Calculated properties

According to PBE0-D3(BJ)/SMD//B3LYP-D4, the aqueous cleavage of the Si-O bond of Si(NH2)3-OSiH3 (a cluster model of silicon oxynitride) by HF2⁻ (3 further explicit waters, etchant at 1 mol/L, associative path) (remark: this method missed its lab check) has a ΔG of the product complex vs. separated reactants (25 °C) of -9.5 kJ mol⁻¹. At the HSE level, a substitutional mercury impurity at the zirconium site (Hg(Zr)) in monoclinic ZrO2 (net spin moment: 1 μB for charge +1, 0 μB for charge 0, metastable defect configuration for charge +1) (remark: the host also self-traps holes; from an extrapolated curve; such barriers missed their lab check, and real ones can be far lower) shows a classical thermal barrier for hole capture from the 1D configuration-coordinate model, starting charge state 0 of 0.00 eV. At the HSE06-D3//r2SCAN+rVV10 level, AlMe3 adsorbed on α-cristobalite SiO2(101) with 4.9 OCH3 per nm² (coverage 0.61 per nm², reacted: split into AlC2H6 (on O) and C2H6 (with CH3 from the surface, unbound), 1 Al-C bond opened) (remark: not checked against measurements; counts from the monomer, though the vapour can be largely dimers; other products may be lower) shows an adsorption energy with surface reaction, referenced to the gas-phase molecule (exothermic negative) of -3.18 eV. At the harmonic transition-state theory on r2SCAN+rVV10//rev-vdW-DF2 level, CH3CNCH3* + O* → CH3NCCH2* + OH* on Ru(10-11) (remark: the same calculation in rev-vdW-DF2 missed its lab check on barriers) shows a log10 of the forward rate constant in site⁻¹ s⁻¹ at 200 °C and unit coverages of 1.3, a log10 of the forward rate constant in site⁻¹ s⁻¹ at 300 °C and unit coverages of 3.3, a log10 of the forward rate constant in site⁻¹ s⁻¹ at 400 °C and unit coverages of 4.7 and a log₁₀(k_−1/s⁻¹), reverse step, per site with θ = 1 for each reacting adsorbate, T = 300 °C of 4.9. According to ωB97M-V//r2SCAN+rVV10, the reaction Ga* + F* + CH4(g) → Ga(CH3)* + HF(g) at a top Ga atom (originally bonded to 3 N and 3 F) on GaN(0001), with three F for every four top Ga atoms (A = 1.40 nm² per surface cell) (remark: not checked against measurements; the polar slab has an unscreened field) has a ligand uptake energy (negative = exothermic) of 0.94 eV. At the transition-state theory on HSE06-D3(BJ)//r2SCAN+rVV10 level, (cyclopentadienyl)tris(dimethylamido)hafnium adsorbed on a full inhibitor layer of pivalic acid (bound by tBuCOOH + OH* → C5H9O2* + H2O; 3.3 per nm²) on amorphous HfO2 with 6.7 OH per nm² (1.19 nm² cell, gas at 10 Pa) (remark: not checked against measurements; one patch of a glass that a learned potential made; with estimated vibrations) shows a log10 of the equilibrium site occupancy (fraction of sites) by the intact molecule at 250 °C, neglecting reactions of -9.5. According to HISS + transition-state theory with r2SCAN prefactors, H interstitial in amorphous Ga-Zn-O (Ga:Zn = 2:1) (simulation cell of 168 atoms, sample ID 5) (remark: a learned potential made the glass; the activation energy is too high, to judge by measurements) has a common logarithm of the defect's effective diffusion coefficient in cm² s⁻¹, 100 °C, E_F = E_C, trapping at charge -1 included of -35.6, a common logarithm of the defect's effective diffusion coefficient in cm² s⁻¹, 200 °C, E_F = E_C, trapping at charge -1 included of -28.2, a common logarithm of the defect's effective diffusion coefficient in cm² s⁻¹, 300 °C, E_F = E_C, trapping at charge -1 included of -23.4 and a common logarithm of the defect's effective diffusion coefficient in cm² s⁻¹, 400 °C, E_F = E_C, trapping at charge -1 included of -20.1. At the transition-state theory on rev-vdW-DF2//r2SCAN+rVV10 level, MoCl5 adsorbed on a full inhibitor layer of benzenethiol (bound by PhSH + NH2* → C6H5S* + NH3; 3.4 per nm²) on a-Si3N4 with 4.3 NH2/nm² and 4.3 NH/nm² (slab cell with a surface area of 1.16 nm²) (remark: not checked against measurements; one patch of a glass that a learned potential made; the slab has a lower form; with estimated vibrations) shows a log10 k_des (k_des in s⁻¹) for desorption of the intact molecule at 250 °C of 12.7. At the scalar-relativistic CCSD(T) level, an isolated neutral Al–Cr atom pair (lowest state identified, spin-unrestricted SCF) (remark: less sure, as one determinant describes the pair poorly; unlike r2SCAN's) shows a N↑ − N↓ at 0.9 Å separation of 1. At the HSE06 on r2SCAN geometries level, an O atom (bonded to 1 In, 1 Ga and 2 Zn; 2.58 Å from the defect) at an O vacancy holding one H (charge -1; as H on metal; the missing O was bonded to 1 In, 1 Ga and 2 Zn; nearest metals Ga at 2.0 Å, In at 2.1 Å, Zn at 2.3 Å, Zn at 2.4 Å and In at 3.6 Å) in amorphous-phase InGaZnO4 (remark: such values missed their lab check; a learned potential made the glass; it may ionize in a larger cell; metals trap two of the electrons, and in HSE06 such forms are almost never as stable as charge +1) shows a ¹⁷O quadrupolar coupling constant C_Q of 2.94 MHz. According to LAK ΔSCF on r2SCAN geometries, a Zn atom (neighbours O at 1.89, 1.97, 1.99 and 2.12 Å; nearest metal In at 3.10 Å) in a-In-Zn-O (cation ratio In:Zn = 2:1) (quenched, defect-free, sample ID 2) (remark: not checked against measurements; a learned potential made the glass) has a XPS chemical shift ΔE_b of the Zn 2p level relative to its mean in the defect-free film of -0.26 eV. At the HSE06-D3(BJ)//r2SCAN+rVV10 level, the reaction O-H* + MoCl5 → O-MoCl4* + HCl at a full inhibitor layer of aniline (bound by aniline + OH* → C6H6N* + H2O; 4.5 per nm²), less one molecule per cell, on amorphous Al2O3 surface bearing 7.2 OH groups per nm² (slab cell with a surface area of 1.11 nm²) (remark: not checked against measurements; a surface atom is drawn up, over an unknown barrier; one patch of a glass that a learned potential made; the slab has a lower form) shows a reaction energy from the separated reactants to the adsorbed products of 0.73 eV and an overall reaction energy, separated reactants to separated products of 0.49 eV. At the r2SCAN+rVV10//rev-vdW-DF2 level, the P2_ad → 2 P_ad step on the Si-terminated (112) slab of tetragonal WSi2 (remark: the same calculation in rev-vdW-DF2 missed its lab check; the surface itself rearranges) shows an activation energy from the adsorbed reactant of 0.43 eV. At the PBE0-D3(BJ)//ωB97X-D3(BJ) level, the gas-phase dissociative electron attachment e⁻ + W(CO)4(NH3) → W(CO)4⁻ + NH3 (remark: not checked against measurements) shows a minimum energy thermochemically required for the reaction at 0 K of -0.49 eV. At the rev-vdW-DF2 level, the splitting of adsorbed CH3NH2 into adsorbed CH3NH and one hydrogen adatom on the nitrogen-terminated (10-11) plane of epsilon-phase TaN shows a r(N···H) of the scissile bond in the transition structure of 1.39 Å, a rigid-slab imaginary frequency at the first-order saddle point, given as a positive number of 1302 cm⁻¹, a net Bader charge on the adsorbate in the activated complex of -0.38 e and a zero-point energy correction to the forward activation energy of -0.20 eV. According to PBEsol (partly with r2SCAN force constants) + T-matrix and Boltzmann transport, O on P's site in zinc-blende InP [F-43m] (charge +1, no free-carrier scattering) (remark: the same calculation in r2SCAN missed its lab check on dopants that give free carriers; the defect's scattering is probably a little low; the change in the bonds probably reaches beyond the atoms calculated) has a defect density threshold for 10% suppression of κ_ph at T = 300 K of 1.5e+19 cm⁻³ and a defect density threshold for 50% suppression of κ_ph at T = 300 K of 2.7e+20 cm⁻³.